Formula & Case & Theory & Remark & E_elec(products) − E_elec(reactants) [eV] & Reaction Gibbs energy at 200 °C with all gaseous species at partial pressures of 1 bar [eV] & Reaction Gibbs energy at 300 °C with all gaseous species at partial pressures of 1 bar [eV] & Reaction Gibbs energy at 400 °C with all gaseous species at partial pressures of 1 bar [eV] \\
\hline
reaction 1/2 [RuF5]2(g) + 5/4 SiH4(g) → Ru(s) + 5/4 SiF4(g) + 5/2 H2(g) & - & optB88-vdW//rev-vdW-DF2 & this method missed its lab check, putting depositions too far uphill & -9.75 & -10.87 & -11.09 & -11.30 \\
reaction Rh(acac)3(g) + 3/2 SiH4(g) → Rh(s) + 3/2 SiH3OC(CH3)(CHC(CH3)(O))(g) + 3/2 Hacac(g) & Hacac: acetylacetone (enol), acac: acetylacetonate & RPBE//rev-vdW-DF2 & this method missed its lab check, putting depositions too far uphill & -1.17 & -1.84 & -1.99 & -2.14 \\